Calculated properties

adsorbate-free Rh(111), Pt atom (in C8H13Pt; bonded to 7 C) of the adsorbed product of the step Pt(MeCp)Me3 → Pt(MeCp)Me2* + Me*, 1.01 nm⁻² coverage
functional: r2SCAN+rVV10
remark: the product may have lower forms
d_min(Pt–C): 2.02 Å
d_max(Pt–C): 2.38 Å
vertical distance above the highest heavy atom of the adsorbate-free surface: 4.0 Å

alpha-alumina (space group R-3c), bismuth-on-aluminum substitution, total magnetic moment 0 μB for q = +2 and 1 μB for q = +1
functional: r²SCAN
remark: this method missed its lab check
E(2+/+) - E_VBM: 1.68 eV
E_CBM - E(2+/+): 5.47 eV

amorphous mixed oxide of indium, gallium and zinc in the atomic proportions 1:3:6, Zn atom (bonded to 5 O; 3.27 Å from the defect) at interstitial H (charge +1; as a hydroxyl; nearest metals Ga at 2.4 Å, Zn at 2.6 Å, Zn at 2.6 Å, Ga at 2.8 Å and Zn at 3.1 Å)
functional: HSE06 on r2SCAN geometries
remark: such values missed their lab check; a learned potential made the glass
⁶⁷Zn C_Q: 11.3 MHz

aq. HO2⁻ oxidation of Ge(OH)2F-SiH3 (Ge-Si bond, cluster model for SiGe), 3 additional explicit water molecules, 1 M etchant, stepwise oxidation, alternative to the lowest pathway found
functional: r2SCAN-D4/SMD//B3LYP-D4
remark: this method missed its lab check; rough, as a constrained structure stands in for a saddle; ωB97M-V's barriers for Ge and SiGe are far above those from measured etch rates
effective activation Gibbs energy at 25 °C (maximum rise above the lowest preceding minimum, reactants included): 38.6 kJ/mol

amorphous oxide of In and Zn in the atomic ratio 1:2, Zn atom (bonded to 4 O; 3.13 Å from the defect) at an O vacancy holding one H (charge +1; as H on metal; the missing O was bonded to 4 Zn; nearest metals Zn at 1.8 Å, Zn at 1.8 Å, Zn at 2.0 Å, Zn at 2.4 Å and Zn at 3.1 Å)
functional: r²SCAN
remark: such values missed their lab check; a learned potential made the glass
⁶⁷Zn C_Q: 14.7 MHz
ηQ: 0.84

sulfur replacing one titanium atom 4.2 Å below the silicon-terminated (021) face of C49-TiSi2, axes a < c < b, S relaxes off the site
functional: r2SCAN+rVV10 on rescaled rev-vdW-DF2 geometries
remark: the same calculation in rev-vdW-DF2 missed its lab check on pure metals; the real surface would probably be partly covered by its own adatoms
ΔE for host + H2S(g) → host with S replacing one Ti + H2(g) + Ti(s): 4.67 eV

amorphous oxide of In and Zn in the atomic ratio 1:5, O atom (neighbours Zn at 1.94 Å (which has 3 O), Zn at 1.98 Å (4 O), Zn at 2.05 Å (4 O), Zn at 2.25 Å (3 O); 2.91 Å from the defect) at an O vacancy (charge 0; the missing O was bonded to 1 In and 3 Zn; nearest metals Zn at 1.5 Å, Zn at 2.0 Å, Zn at 2.4 Å, In at 2.5 Å and Zn at 3.1 Å), 1 eV line broadening, absolute energy scale set by the measured peak of ZnO
functional: r2SCAN with a full core hole
remark: such values missed their lab check; a learned potential made the glass
O K-edge XANES onset energy at σ = 0.25 Mb: 531.40 eV
intensity-weighted mean energy of the O K-edge absorption (528–548 eV): 538.20 eV
energy position of peak 1 of 2 in the O K-edge X-ray absorption near-edge structure: 534.6 eV
energy position of oxygen K-edge XANES peak 2 of 2: 537.8 eV

amorphous mixed oxide of indium, gallium and zinc in the atomic proportions 5:1:6, O atom (bonded to 2 In and 1 Zn; 2.95 Å from the defect) at interstitial H (charge +1; as a hydroxyl; nearest metals Zn at 2.5 Å, Zn at 2.5 Å, Zn at 2.5 Å, Zn at 2.6 Å and Zn at 2.8 Å)
functional: r²SCAN
remark: such values missed their lab check; a learned potential made the glass; includes a lasting rearrangement of the glass; the sign means little, as η is near 1
electric quadrupole coupling constant C_Q of the O-17 nucleus: -4.59 MHz
ηQ: 0.98

PZT 50/50 (space group R3m), beryllium-on-titanium substitution
functional: HSE06
remark: a further charge may be stable
highest stable defect charge state: 0.00 e
lowest stable net charge: -2 e

cubic diamond (carbon), substitutional aluminum impurity next to a substitutional nitrogen impurity, charge +1, spin 1/2, about Cs symmetry, nucleus: C with 4 C at 1.52 to 1.55 Å, 2.36 Å from the atom with the most spin, mean of 2 alike, the higher in isotropic coupling's size of 2 such
functional: PBEsol on HSE06 geometries
remark: probably depends on the cell's size
isotropic ¹³C hyperfine coupling constant: 5.35 MHz
dipolar part of the ¹³C hyperfine interaction, (A∥ − A_iso)/2: 2.80 MHz
site spin magnetisation (Voronoi-cell integration): 0.019 electrons

OH/NH-terminated β-Si3N4(0001) (6.0 and 6.0 nm⁻², respectively), reaction O-H* + Si2Cl6 → O-Si(SiCl3)Cl2* + HCl (first ligand exchange; SiCl3 = trichlorosilyl), slab area 1.50 nm² per cell
functional: rev-vdW-DF2//r2SCAN+rVV10
remark: not checked against measurements
ΔE_rxn (separated reactants → separated products): -0.40 eV

H interstitial in amorphous In-Ga-Zn-O (In:Ga:Zn = 1:4:1), number of atoms: 174, sample index: 5
functional: DD-PBE0 + transition-state theory with r2SCAN prefactors
remark: a learned potential made the glass; the activation energy is too high, to judge by measurements
common logarithm of the pre-exponential diffusion constant D₀ in cm² s⁻¹, charge state +1, 100 to 400 °C: -0.6